Computed values

Task: estimate the RPBE at r2SCAN's lattice result for Pt on Si's site next to interstitial F in diamond cubic Si (Fd-3m) (charge 0, C1 but nearly Cs symmetry, local vibrational mode: the only one, mainly a stretch of Si-F).
Answer: harmonic wavenumber (64-site cell, one k-point) 554 cm-1

Task: estimate the PBEsol result for the band of the torsion of OH bonded to Si (mixed with the bend of NH bonded to two Si; 3 modes per cell) on β-Si3N4(0001) surface terminated with 6.0 OH and 6.0 NH per nm² (1.5 nm² cell) (remark: such values missed their lab check in r2SCAN+rVV10; less sure, as it couples to atoms that were held).
Answer: harmonic wavenumber (intensity-weighted mean) 699 cm-1

Q: What does PBEsol give for the band of the bend of CH bonded to three C (mixed with the motion of the slab's own bonds; 8 modes per cell) at the reacting site after the step C-H* + MoO2Cl2 → C-MoO2Cl* + HCl on H-terminated diamond(111) (one H per surface C atom) (0.9 nm² cell) (remark: the product may have lower forms)?
A: The harmonic wavenumber (intensity-weighted mean) is 1236 cm-1.

Task: estimate the r2SCAN+rVV10 result for the band of the bend of GeH bonded to three Ge (4 modes per cell) at the reacting site after the step Ge-H* + MoO2Cl2 → Ge-MoO2Cl* + HCl on H/Ge(100)-(2×1) at 1 ML coverage (one H on each dimerized Ge) (1.3 nm² cell) (remark: the product may have lower forms).
Answer: harmonic wavenumber (intensity-weighted mean) 552 cm-1 and harmonic wavenumber with D in place of H 394 cm-1

Task: estimate the PBEsol result for the band of the umbrella of CH3 bonded to O (2 modes per cell) at the reacting site after the step O-H* + SiPh(OMe)3 → O-SiPh(OMe)2* + MeOH on hydroxylated α-cristobalite SiO2(101) (single silanols, 4.9 OH/nm²) (1.6 nm² cell) (remark: such values missed their lab check in r2SCAN+rVV10; the product may have lower forms).
Answer: harmonic wavenumber (intensity-weighted mean) 1410 cm-1

Task: estimate the ωB97X-D3(BJ) result for gaseous AsH(OH) (name: hydrido(hydroxo)arsenic).
Answer: harmonic wavenumber (mode 1 of 6 in ascending order) 403 cm-1, harmonic wavenumber (mode 2 of 6 in ascending order) 701 cm-1, harmonic wavenumber (mode 3 of 6 in ascending order) 820 cm-1, harmonic wavenumber (mode 4 of 6 in ascending order) 1052 cm-1, harmonic wavenumber (mode 5 of 6 in ascending order) 2236 cm-1 and harmonic wavenumber (mode 6 of 6 in ascending order) 3875 cm-1

Task: estimate the PBEsol result for the band of the bend of OH bonded to Si (the highest in wavenumber of 3 such; 2 modes per cell) on amorphous Si2N2O with 1.7 NH2, 3.4 OH and 3.4 NH per nm² (1.2 nm² cell) (remark: such values missed their lab check in r2SCAN+rVV10; one small patch, and a learned potential made the glass).
Answer: harmonic wavenumber (intensity-weighted mean) 1025 cm-1

Task: estimate the PBEsol at r2SCAN's lattice result for N on O's site next to a vacancy of In in InGaZnO4 (P2/m) (Ga and Zn ordered in rows, charge +4, C1 symmetry, local vibrational mode: the 3rd highest of 5, mainly a stretch of O-N) (remark: its lab check passed, but had no case like this; the structure may be metastable in r2SCAN).
Answer: harmonic wavenumber 1010 cm-1

Q: What does HSE06 at r2SCAN's lattice give for a Mg-for-Al substitution complexed with a N-for-O substitution (MgAl–NO) in rhombohedral perovskite LAO (charge +3, C1 symmetry, local vibrational mode: the highest of 2 found about its light atoms, mainly a stretch of O-N) (remark: its lab check passed, but had no case like this; the defect has a further local mode, which wasn't calculated)?
A: The harmonic wavenumber is 1204 cm-1.

Task: estimate the r2SCAN result for a C interstitial complexed with a C interstitial (C_i–C_i) in 4H-silicon carbide (#186) (4H polytype, charge +2, Cs symmetry, local vibrational mode: the 2nd highest of 4).
Answer: harmonic wavenumber 1386 cm-1 and harmonic wavenumber (¹³C in place of ¹²C at both of the defect's C) 1361 cm-1

Task: estimate the r2SCAN+rVV10 result for the band of the Si-N stretch of N bonded to two C, Hf and Si (mixed with the skeletal bend at N bonded to two C, Hf and Si; symmetric Si-C stretch of CH3 bonded to Si; one mode per cell) at the reacting site after the step O-H* + SiMe2(NMe2)2 → O-SiMe2(NMe2)* + HNMe2 on hydroxylated (-111) surface of monoclinic HfO2 with 2.3 terminal OH/nm² and 2.3 bridging OH/nm² (1.3 nm² cell) (remark: such values missed their lab check in r2SCAN+rVV10; the product may have lower forms).
Answer: harmonic wavenumber 607 cm-1 and harmonic wavenumber with D in place of H 538 cm-1

Task: estimate the ωB97X-D3(BJ) result for gaseous ZrCl2Br (name: bromodichlorozirconium).
Answer: harmonic wavenumber (mode 1 of 6 in ascending order) 54 cm-1, harmonic wavenumber (mode 2 of 6 in ascending order) 72 cm-1, harmonic wavenumber (mode 3 of 6 in ascending order) 85 cm-1, harmonic wavenumber (mode 4 of 6 in ascending order) 287 cm-1, harmonic wavenumber (mode 5 of 6 in ascending order) 405 cm-1 and harmonic wavenumber (mode 6 of 6 in ascending order) 433 cm-1

Task: estimate the PBEsol result for the band of the O-H stretch of hydrogen-bonded OH bonded to two Al (the higher in wavenumber of 2 such; one mode per cell) at the reacting site after the step O-H* + MoCl5 → O-MoCl4* + HCl on hydroxylated (0001) surface of α-Al2O3 at a bridging OH coverage of 15.3 nm⁻² (1.4 nm² cell) (remark: such values missed their lab check in r2SCAN+rVV10; the product may have lower forms).
Answer: harmonic wavenumber 3430 cm-1

Task: estimate the HSE06 at r2SCAN's lattice result for C on As's site in CuAu-I ordered InGaAs2 (P-4m2) (In and Ga in alternate (001) planes (the real alloy is mostly random), charge -1, C2v symmetry, local vibrational mode: the 2nd highest of 3).
Answer: harmonic wavenumber (64-site cell, one k-point) 547 cm-1

Task: estimate the PBEsol result for the band of the umbrella of CH3 bonded to Ru and Si (2 modes per cell) at the reacting site before the step Cl* + SiMe3* → SiMe3Cl (earlier: SiMe3Cl dissociates at its bond to Cl) on clean Ru(0001) surface (1.0 nm² cell) (remark: such values missed their lab check in r2SCAN+rVV10).
Answer: harmonic wavenumber (intensity-weighted mean) 1268 cm-1

Q: What does rev-vdW-DF2 give for the band of the Al-F stretch of F bonded to Al (one mode per cell) on AlN(10-10), with one F on each top Al and one H on each top N (0.9 nm² cell)?
A: The harmonic wavenumber is 814 cm-1.

Task: estimate the ωB97X-D3(BJ) result for gaseous VO2Cl (name: chlorodioxovanadium).
Answer: harmonic wavenumber (mode 1 of 6 in ascending order) 105 cm-1, harmonic wavenumber (mode 2 of 6 in ascending order) 189 cm-1, harmonic wavenumber (mode 3 of 6 in ascending order) 348 cm-1, harmonic wavenumber (mode 4 of 6 in ascending order) 517 cm-1, harmonic wavenumber (mode 5 of 6 in ascending order) 1123 cm-1 and harmonic wavenumber (mode 6 of 6 in ascending order) 1140 cm-1

Q: What does HSE06 at r2SCAN's lattice give for Al on Zr's site next to C on O's site in monoclinic ZrO2 (P21/c) (charge +3, at a 3-fold site of O, C1 symmetry, local vibrational mode: the 3rd highest of 3) (remark: its lab check passed, but had no case like this; may lie within the host's longitudinal optical band)?
A: The harmonic wavenumber is 838 cm-1.

Task: estimate the ωB97X-D3(BJ) result for gaseous Al(OH)⁺ (doublet, cation of: hydroxoaluminium).
Answer: harmonic wavenumber (mode 1 of 4 in ascending order) 163 cm-1, harmonic wavenumber (mode 2 of 4 in ascending order) 174 cm-1, harmonic wavenumber (mode 3 of 4 in ascending order) 1062 cm-1 and harmonic wavenumber (mode 4 of 4 in ascending order) 3972 cm-1

Q: What does ωB97X-D3(BJ) give for gaseous Ge(O)H (name: hydridooxogermanium)?
A: The harmonic wavenumber (mode 1 of 3 in ascending order) is 478 cm-1, the harmonic wavenumber (mode 2 of 3 in ascending order) is 930 cm-1 and the harmonic wavenumber (mode 3 of 3 in ascending order) is 1833 cm-1.